[MACE-MPA-0 (machine-learned potential)] rhombohedral Al7P4Sb3 [R3m, rhombohedral]: lowest optical phonon at the zone centre (negative if imaginary) = 34.97 cm⁻¹
[PBEsol] triclinic Pd-Cu-Sn compound PdCuSn6 [P-1, triclinic]: lowest optical phonon at the zone centre (negative if imaginary) = 37.32 cm⁻¹